Computed values

We ran r²SCAN on LaFe3Al2 in P6/mmm, #191 and found that its mean Bader basin volume (La) is 21.7 Å³, its mean Bader basin volume (Fe) is 18.1 Å³ and its mean Bader basin volume (Al) is 12.5 Å³.